{"formula": "Ni2AgAl5", "sg": "Imm2", "xc": "EAM (force field)", "remark": "doubtful: it relaxed to a cell whose proportions differ from the given one's by over 8%", "min. optical phonon freq. at Γ (imag. as negative) [1/cm]": 98.72}
{"formula": "C7H5As", "sg": "Pc", "xc": "rVV10", "min. optical phonon freq. at Γ (imag. as negative) [1/cm]": 20.76}
{"formula": "Co5CuAl4", "sg": "P4/mmm", "xc": "DFT (PBEsol)", "min. optical phonon freq. at Γ (imag. as negative) [1/cm]": 103.4}
{"formula": "TiNi4Zn2Ge", "sg": "P4/mmm", "xc": "HSE06 hybrid DFT", "min. optical phonon freq. at Γ (imag. as negative) [1/cm]": 71.63}
{"formula": "Sr2PtCd", "sg": "R3m", "xc": "DFT (PBEsol)", "min. optical phonon freq. at Γ (imag. as negative) [1/cm]": 64.11}
{"formula": "RhCo3Ni2Ga6", "sg": "I4/mmm", "xc": "r2SCAN meta-GGA", "remark": "doubtful", "min. optical phonon freq. at Γ (imag. as negative) [1/cm]": 102.8}
{"formula": "K2TiFCl4", "sg": "P4/mmm", "xc": "SevenNet-0 (machine-learned potential)", "min. optical phonon freq. at Γ (imag. as negative) [1/cm]": 59.70}
{"formula": "TiNb5Ga2C2", "sg": "Amm2", "xc": "MACE-MPA-0 (machine-learned potential)", "min. optical phonon freq. at Γ (imag. as negative) [1/cm]": 96.81}
{"formula": "Sb2RuFeO6", "sg": "P4/mmm", "xc": "MACE-MPA-0 (machine-learned potential)", "min. optical phonon freq. at Γ (imag. as negative) [1/cm]": -317.0}
{"formula": "Ni2CuSe6", "sg": "C2/m", "xc": "r2SCAN meta-GGA", "remark": "doubtful: it relaxed to a cell whose proportions differ from the given one's by over 8%", "min. optical phonon freq. at Γ (imag. as negative) [1/cm]": 50.10}
{"formula": "Mn3Bi", "sg": "Cmcm", "xc": "MACE-MPA-0 (machine-learned potential)", "min. optical phonon freq. at Γ (imag. as negative) [1/cm]": 58.38}
{"formula": "Al2TeSe2", "sg": "P1", "xc": "PET-OMat-S (machine-learned potential)", "min. optical phonon freq. at Γ (imag. as negative) [1/cm]": 48.57}
{"formula": "Li6UO6", "sg": "R-3m", "case": "+3% uniaxial strain along [1-100]", "xc": "r2SCAN meta-GGA", "remark": "doubtful: two programs disagree under PBEsol", "min. optical phonon freq. at Γ (imag. as negative) [1/cm]": 56.34}
{"formula": "TiNiSi3", "sg": "Cmmm", "xc": "DFT (PBEsol)", "min. optical phonon freq. at Γ (imag. as negative) [1/cm]": 77.24}
{"formula": "C26H26I2N2S3", "sg": "P-1", "xc": "rVV10", "min. optical phonon freq. at Γ (imag. as negative) [1/cm]": 23.12}
{"formula": "zinc metasilicate (ZnSiO3)", "sg": "Pnma", "xc": "DFT (PBEsol)", "min. optical phonon freq. at Γ (imag. as negative) [1/cm]": 138.1, "⟨ε∞⟩": 4.070, "threshold energy for strong absorption (10 per micrometer) [eV]": 5.467, "optical reflectance for 589 nm light [%]": 11.72, "index of refraction at 589 nm": 2.041, "Im(ñ) at 589 nm": 0.000, "experimental value": "ZnSiO3 (amorphous): refractive index 1.65 (at 589 nm)"}